orthorhombic AuAg3 in Cmcm, no. 63, (110) facet, film thickness 9.9 Å by HSE06 hybrid DFT → calculated band gap 0.00 eV
Ta2Nb5, slab cut parallel to the (0001) plane, thickness ≈ 13 Å, indexed as {111} in the underlying cubic cell, Ti substituted for the outermost Ta by DFT (PBEsol) → work function 3.60 eV
trigonal AgCu2 in P3112, no. 151, (0001) facet, film thickness 13.0 Å by HSE06 hybrid DFT (remark: doubtful) → work function 4.50 eV
rhombohedral MnFeNi2 in R3m, no. 160, (11-20) facet, film thickness 4.9 Å by HSE06 hybrid DFT (remark: doubtful: the result may owe much to the strain of another method's geometry) → density of states within about 0.2 eV of the Fermi level 0.212 states/eV per atom, spin polarisation near the Fermi level 21.16 %, largest spin moment on one atom 4.035 μB
monoclinic LiInSi2O6 in C2/c, no. 15, (001) facet, film thickness 10.1 Å by r2SCAN meta-GGA → surface energy 1.44 J/m2
tetragonal Pt2Au in I4/mmm, no. 139, (100) facet, film thickness 4.2 Å by r2SCAN meta-GGA → work function 5.12 eV
full-Heusler FeCo2Ga, Al on the Ga site (Al_Ga), substituted fraction x = 1/8 by BEEF-vdW → density of states within about 0.4 eV of the Fermi level 0.419 states/eV per atom, spin polarisation near the Fermi level -0.40 %, net spin moment of the cell 40.14 μB, largest spin moment on one atom 2.767 μB
SnPt7Al4 in Cm, far pair by r2SCAN meta-GGA → lattice constant a 10.92 Å, lattice constant b 8.176 Å, lattice constant c 9.683 Å, shortest distance between the two Sn atoms 3.928 Å
monoclinic Cs4HClBr2 in P2/m, no. 10, S on the Cl site (S_Cl), substituted fraction x = 1/4 by HSE06 hybrid DFT → substitution energy 3.26 eV
NiAs-type titanium monosulfide, Li on the Ti site (Li_Ti), substituted fraction x = 1/18 by r2SCAN meta-GGA → lattice constant a 3.305 Å, lattice constant c 6.331 Å, mean distance from the doped site to its 6 nearest neighbours 2.494 Å, change in volume per atom 0.961 %
rhombohedral Mg5Ni3O8 in R-3m, no. 166, neutral missing Mg atom (v_Mg) (site 2 of 3), 32-atom simulation cell by r2SCAN meta-GGA (remark: doubtful: the moment doesn't fit the electron count, so bands are partly filled on this k-mesh) → net spin moment of the cell 11.88 μB, largest spin moment on one atom 1.598 μB
trigonal Ba3SrNb2O9 in P-3m1, no. 164, Cr on the Nb site (Cr_Nb), substituted fraction x = 1/4 by HSE06 hybrid DFT → substitution energy 5.54 eV